Calculated properties

Task: estimate the GGA-PBEsol result for PbSc$_{2}$RuO$_{6}$ (space group #146) (biaxial ε$_{∥}$ = +2%, (0001) plane).
Answer: net magnetic moment 0.20 μB per atom